First-principles data

LAK on r²SCAN geometries gives an In atom (bonded to 6 O at 2.09 to 2.57 Å) in a-In-Zn-O (cation ratio In:Zn = 2:1) (sample 2, generated by quenching, no defect introduced) (remark: such values missed their lab check, which had only other elements; a learned potential made the glass) a C_Q (e²qQ/h) of ¹¹⁵In of -184 MHz.
HSE06 on r²SCAN geometries gives an In atom (bonded to 5 O; 3.66 Å from the defect) at an O vacancy (charge 0; the missing O was bonded to 2 In, 1 Ga and 1 Zn; nearest metals Zn at 1.7 Å, Ga at 1.7 Å, In at 2.6 Å, In at 3.0 Å and In at 3.7 Å) in amorphous In-Ga-Zn oxide (In:Ga:Zn = 3:2:1) (remark: such values missed their lab check, which had only other elements; a learned potential made the glass) a C_Q (e²qQ/h) of ¹¹⁵In of 142 MHz.
r²SCAN gives an In atom (bonded to 6 O at 2.05 to 2.43 Å) (the lower in coupling of 2 such) in amorphous InGaZnO4 (cooled at 3 K/ps) (defect-free, quenched sample 4) (remark: such values missed their lab check, which had only other elements; a learned potential made the glass; the sign means little, as η is near 1) a C_Q (e²qQ/h) of ¹¹⁵In of -325 MHz and an electric-field-gradient (EFG) asymmetry η of 0.95.
LAK on r²SCAN geometries predicts that an In atom (bonded to 6 O at 2.07 to 2.28 Å) in amorphous phase of In-Ga-Zn-O with 4:1:1 cation stoichiometry (sample 1, generated by quenching, no defect introduced) (remark: such values missed their lab check, which had only other elements; a learned potential made the glass) has a C_Q (e²qQ/h) of ¹¹⁵In of 119 MHz.
LAK on r²SCAN geometries gives an In atom (bonded to 6 O at 2.08 to 2.30 Å) in amorphous In-Ga-Zn oxide (In:Ga:Zn = 10:1:1) (defect-free, quenched sample 2) (remark: such values missed their lab check, which had only other elements; a learned potential made the glass) a C_Q (e²qQ/h) of ¹¹⁵In of -218 MHz.
r²SCAN with semicore states predicts that an In atom (bonded to 5 O at 2.08 to 2.33 Å) in amorphous phase of In-Ga-Zn-O with 2:1:1 cation stoichiometry (sample 5, generated by quenching, no defect introduced) (remark: such values missed their lab check, which had only other elements; a learned potential made the glass; the sign means little, as η is near 1) has a C_Q (e²qQ/h) of ¹¹⁵In of 155 MHz.
r²SCAN with semicore states gives an In atom (bonded to 6 O at 2.11 to 2.45 Å) in a-In-Ga-O (cation ratio In:Ga = 3:1) (sample 4, generated by quenching, no defect introduced) (remark: such values missed their lab check, which had only other elements; a learned potential made the glass) a C_Q (e²qQ/h) of ¹¹⁵In of -139 MHz.
LAK on r²SCAN geometries predicts that an In atom (bonded to 5 O at 2.08 to 2.22 Å) in amorphous phase of In-Ga-Zn-O with 2:3:1 cation stoichiometry (sample 1, generated by quenching, no defect introduced) (remark: such values missed their lab check, which had only other elements; a learned potential made the glass) has a C_Q (e²qQ/h) of ¹¹⁵In of 184 MHz.
r²SCAN with semicore states gives an In atom (bonded to 6 O at 2.04 to 2.30 Å) in amorphous In-Ga-Zn oxide (In:Ga:Zn = 1:1:2) (defect-free, quenched sample 2) (remark: such values missed their lab check, which had only other elements; a learned potential made the glass) a C_Q (e²qQ/h) of ¹¹⁵In of -326 MHz.
r²SCAN predicts that an In atom (bonded to 6 O; 3.69 Å from the defect) at interstitial H (charge -1; as H on metal; nearest metals Ga at 1.5 Å, In at 1.9 Å, In at 3.1 Å, Ga at 3.2 Å and Ga at 3.2 Å) in a-In-Ga-O (cation ratio In:Ga = 1:1) (remark: such values missed their lab check, which had only other elements; a learned potential made the glass; usually not the lowest form at this charge; the sign means little, as η is near 1) has a C_Q (e²qQ/h) of ¹¹⁵In of -201 MHz and an electric-field-gradient (EFG) asymmetry η of 0.91.
r²SCAN with semicore states predicts that an In atom (bonded to 5 O at 2.09 to 2.15 Å) in amorphous phase of In-Ga-Zn-O with 2:1:2 cation stoichiometry (sample 4, generated by quenching, no defect introduced) (remark: such values missed their lab check, which had only other elements; a learned potential made the glass) has a C_Q (e²qQ/h) of ¹¹⁵In of 211 MHz.
r²SCAN with semicore states predicts that an In atom (bonded to 6 O at 2.12 to 2.34 Å) in amorphous phase of In-Ga-Zn-O with 3:1:2 cation stoichiometry (sample 4, generated by quenching, no defect introduced) (remark: such values missed their lab check, which had only other elements; a learned potential made the glass) has a C_Q (e²qQ/h) of ¹¹⁵In of -172 MHz.